Formula; Symmetry; Functional; Remark; Result
Ba₂CaB₂Se₆; C2/m; SevenNet-l3i5+D3(BJ) (machine-learned potential); -; elastic Debye temperature 184.6 K
SrNiAuCd intermetallic; R3m; HSE06; -; formation energy -0.3 eV/atom
AuBSe2; I-42d; HSE03; -; theoretical smallest direct gap 1.379 eV
BaSiN₂; Cmce; LAK; doubtful: it includes the strain energy of another functional's geometry; formation energy -1.3 eV/atom